Calculated properties

With DFT (PBE), we obtain for NbP [No. 187] a density of states within about 0.2 eV of the Fermi energy of 0.254 states/eV per atom and a ⟨vF⟩ of 3.158 10⁵ m/s.
Calculations on Ca3SiN [No. 221] (using the Ca3GeN cell parameters) with r2SCAN meta-GGA yield a density of states within about 0.2 eV of the Fermi energy of 0.731 states/eV per atom.
With PW91, we obtain for IrCu2 [I4/mmm] a density of states within about 0.2 eV of the Fermi energy of 0.872 states/eV per atom and a ⟨vF⟩ of 3.794 10⁵ m/s.
Calculations on LaAl2 [No. 227] (using the CaAl2 cell parameters) with optB88-vdW yield a density of states within about 0.2 eV of the Fermi energy of 0.628 states/eV per atom.